When the (010) surface of strontium phosphide Sr3P4 (Fdd2, No. 43) (4.3 Å film) is calculated with PBE (remark: doubtful: it includes the strain energy of another functional's geometry), the specific surface energy is 0.54 J/m2.
We ran r2SCAN on the (0001) surface of trigonal Te (P3_121, No. 152) (6.0 Å film) and found that its specific surface energy is 0.29 J/m2.